Simulation summary

Calculations on vanadium dioxide(B) with PBE yield a DOS near EF (about ±0.4 eV) of 0.417 states/eV per atom, a spin polarization around the Fermi energy of 92.37 % and a maximum local spin moment of 1.165 μ_B.
With LDA, we obtain for ordered Ta0.5Nb0.5Te2 (space group P-3m1, no. 164) a DOS near EF (about ±0.4 eV) of 0.582 states/eV per atom.
With LDA, we obtain for 312 MAX phase Ti3C2Ge (remark: doubtful: the average over energy may be far from the value at the Fermi level itself, and can even change the other way) a DOS near EF (about ±0.4 eV) of 0.314 states/eV per atom.
Calculations on WHfS4 (space group P-3m1) with r²SCAN+D3(BJ) yield a DOS near EF (about ±0.4 eV) of 0.105 states/eV per atom.
Calculations on C14 Laves phase ZrRe2 with PBE yield a DOS near EF (about ±0.4 eV) of 0.946 states/eV per atom.
Calculations on ZrCo6Ge6 (space group P6/mmm, no. 191) (+1% (0001) biaxial strain) with PBE yield a DOS near EF (about ±0.4 eV) of 0.771 states/eV per atom, a strain energy Es of 2.500 meV atom⁻¹ and an average in-plane normal stress (+ tensile, − compressive) of 2.980 GPa.
Calculations on ordered Ta0.5Nb0.5MoAl6 (space group Pmmm, no. 47) (-3% (001) biaxial strain) with r2SCAN yield a DOS near EF (about ±0.4 eV) of 0.371 states/eV per atom, a strain energy Es of 32.06 meV atom⁻¹ and an average in-plane normal stress (+ tensile, − compressive) of -11.68 GPa.
Calculations on Ag9In2Ga (space group P2/m, no. 10) with PBEsol yield a DOS near EF (about ±0.4 eV) of 0.307 states/eV per atom.